Computed values

Crystal & System & Method & Remark & Result \\
\hline
reaction Ru(dmpd)2* → Ru(CH3C(CH)CHC(CH2)CH3)(dmpd)* + H* on Ru(0001) precovered with 5.0 O per nm² & 1.59 nm² cell, dmpd: 2,4-dimethylpentadienyl & rev-vdW-DF2 & this method missed its lab check on clean surfaces' barriers & activation barrier from the adsorbed reactant 0.28 eV; energy of the transition state less that on the clean surface, both relative to the gas 0.23 eV \\
hydroxylated monoclinic ZrO2(-111) surface (4.5 bridging OH/nm²) & surface O atom (bonded to 3 Zr, and to Mg of the adsorbate; 0.8 Å below the adsorbate-free surface's top heavy atom) beside intact adsorbed MgCp2, adsorbate coverage of 0.75 per nm² & r²SCAN on r²SCAN+rVV10 geometries & partly dissociated, with a bond stretched by over 18%; a bond of the surface opens & Bader charge of O (ground state) -1.42 e; Bader charge of O (with the core hole, counting its charge) -0.87 e \\
amorphous In-Zn-O with In:Zn = 1:5 & O atom (bonded to 1 In and 3 Zn at 1.96 to 2.11 Å), defect-free, melt-quenched sample 3 & r²SCAN with semicore states & such values missed their lab check; a learned potential made the glass & quadrupole coupling C_Q of ¹⁷O -2.66 MHz \\
H3O⁺-assisted Si–O cleavage by aqueous H3PO4 in Si(OH)3-OGe(OH)3 (a cluster model of oxidized SiGe) & extra explicit H2O: 3, etchant: 1 mol/L, preassociated, mechanism: associative & PBE0-D3(BJ)/SMD//B3LYP-D4 & this method missed its lab check; the change with temperature is unreliable & log10 of the Eyring rate per bond in s⁻¹ (80 °C, 1 mol/L of preassociated etchant) 2.6; log10 of the Eyring rate per bond in s⁻¹ (160 °C, 1 mol/L of preassociated etchant) 2.3 \\